Compound & Theory & Remark & Formation energy (against CH4(g), H2O(g) and H2(g)) [eV] \\
\hline
Mo(321) with adsorbed CH$_2$CH(CH$_2$)O & optB88-vdW//rev-vdW-DF2 & the same calculation in rev-vdW-DF2 missed its lab check & 0.85 \\